Calculated properties

1. MgAgSe₂O₆ (space group C2/m): HSE06 density of states within about 0.4 eV of the Fermi level 0.173 states/eV per atom
2. Sc₄PtIn₃ (space group P4/mmm), (110) face, 6.8 Å thick film: BEEF-vdW (remark: doubtful: it includes the strain energy of another functional's geometry) surface energy 1.0 J/m2
3. ZrCo₆Si₆ (space group P6/mmm): r²SCAN density of states within about 0.4 eV of the Fermi level 0.534 states/eV per atom
4. Zr₄Nb₂C₃N₃ (space group C2/m), neutral Nb vacancy, 36-atom supercell: r²SCAN mean outward shift of the defect site's first shell of neighbours 0.133 Å, largest shift of a host atom 0.185 Å
5. LuSeO3F (space group P21/m), (010) surface, 13.8 Å film: HSE06 (remark: doubtful: the cells may differ in a second way, such as a distortion that only some of them made, so their differences needn't come from the stated change) electron affinity 2.2 eV
6. CaCuPtO₄ (space group Imma), Ag substitutional on Cu, on 1 of 4 sublattice sites: GGA-PBEsol (remark: doubtful: the moment doesn't fit the electron count, so bands are partly filled on this k-mesh) net spin moment of the cell 2.667 μB, largest spin moment on one atom 0.478 μB
7. Mg₄SnSb (space group P4/mmm), neutral Sb vacancy, 48-atom supercell, referenced to the pure elements: r²SCAN formation energy 1.1 eV
8. WCrB (space group Immm), (100) face, 7.6 Å thick film: HISS work function 4.4 eV
9. InSbO₄ (space group Cmmm): SCAN0 calculated band gap 3.5 eV
10. RuPdGa₂ (space group Fm-3m), Au substitutional on Ru, on 1 of 8 sublattice sites: HSEsol density of states within about 0.4 eV of the Fermi level 0.349 states/eV per atom
11. Mn₃Fe₆Co₂Ni₄ (space group P-1): N12 (remark: doubtful) net magnetic moment 0.7 μB/atom
12. half-Heusler ZrPdGe, (110) face, 6.5 Å thick film: mTASK work function 3.4 eV